Calculated properties

| formula | symmetry | case | method | remark | result |
|---|---|---|---|---|---|
| Pt6NbAl8 | Cm | close pair | HSE06 | - | mean density of states in a window of roughly ±0.4 eV centred on EF 0.236 states/eV per atom |
| tetragonal CaCu6Ge2 | #123 | - | r2SCAN | - | volume 15 Å³ per atom |
| cubic Ti2Rh6B | #225 | neutral V_Ti, 36-atom host supercell | HSE06 | - | mean density of states in a window of roughly ±0.4 eV centred on EF 0.472 states/eV per atom |
| trigonal BaSr2FeSn2O9 | #164 | - | MACE-MPA-0 (machine-learned potential) | - | VRH shear modulus G 64.97 GPa; VRH Young's modulus 165.9 GPa; C11 214.7 GPa; C12 88.17 GPa; C13 75.65 GPa; C33 207.6 GPa |
| rhombohedral Mg3Pd4Sb | #166 | neutral V_Mg (14-fold site), 32-atom host supercell | rVV10 | - | mean density of states in a window of roughly ±0.4 eV centred on EF 0.371 states/eV per atom |
| cubic aluminum nitride (AlN) | #216 | Sb_Al, site fraction 1/27 | r2SCAN+rVV10 | - | substitutional energy 8.0 eV |
| rhombohedral K2MnGeF6 | #148 | (10-10) surface, film thickness 3.5 Å | r2SCAN | - | maximum local spin moment 4.054 μB |
| orthorhombic HfTiNbSi6 | #44 | (1 1 0) surface, film thickness 4.6 Å | r2SCAN | - | mean NN distance 2.520 angstrom; geometric slab thickness excluding atomic radii 2.621 angstrom; smallest interatomic separation 2.457 angstrom |
| tetragonal YBiV2O8 | #119 | - | r2SCAN+rVV10 | - | volume 14 Å³ per atom |
| rhombohedral Cu2Ti3CrS8 | #166 | neutral Cu_Ti, 28-atom host supercell | PBEsol+DMFT | not the ground state | maximum dynamically screened moment of a d shell in the paramagnetic state 3.035 μB; instantaneous d-shell moment (maximum over sites) 3.283 μB |
| VCoAs | Pnma | - | HISS | - | mean density of states in a window of roughly ±0.4 eV centred on EF 0.187 states/eV per atom; spin polarization near EF 43.69 %; maximum local spin moment 1.875 μB |
| tetragonal ZrAu2 | #139 | (1 1 0) surface, film thickness 12.5 Å | r2SCAN | - | electron work function 4.4 eV |